Computed values

Pt3Te2 (space group R32)
functional: r2SCAN+rVV10
bulk modulus: 126 GPa

Pt₂BaP₃ (space group #14)
functional: r2SCAN+rVV10
bulk modulus: 98 GPa